Calculated properties

We ran derived from perturbation theory for the dielectric response (r2SCAN) on rhombohedral SnPb4Te5 [No. 166] and found that its refractive index for light polarised along the slowest principal axis is 5.18 and its average Born effective charge of Sn is 6.16 e.

We ran derived from perturbation theory for the dielectric response (r2SCAN) on InSbTe3 [R3m] and found that its refractive index for light polarised along the slowest principal axis is 5.10 and its average Born effective charge of Sb is 5.29 e.

When monoclinic Bi4TeS5 [No. 12] is calculated with derived from perturbation theory for the dielectric response (r2SCAN), the refractive index for light polarised along the slowest principal axis is 4.52 and the average Born effective charge of Bi is 6.02 e.

We ran derived from perturbation theory for the dielectric response (r2SCAN) on rhombohedral DySbTe3 [No. 160] and found that its refractive index for light polarised along the slowest principal axis is 4.23 and its average Born effective charge of Sb is 4.95 e.

We ran derived from perturbation theory for the dielectric response (r2SCAN) on monoclinic Bi3LaTe6 [No. 11] and found that its refractive index for light polarised along the slowest principal axis is 4.04 and its average Born effective charge of Bi is 4.69 e.

We ran derived from perturbation theory for the dielectric response (r2SCAN) on orthorhombic InBa2SbSe5 [No. 36] and found that its refractive index for light polarised along the slowest principal axis is 2.99 and its average Born effective charge of In is 2.75 e.

We ran derived from perturbation theory for the dielectric response (r2SCAN) on rhombohedral ScSbTe3 [No. 160] and found that its refractive index for light polarised along the slowest principal axis is 4.48 and its average Born effective charge of Sb is 4.99 e.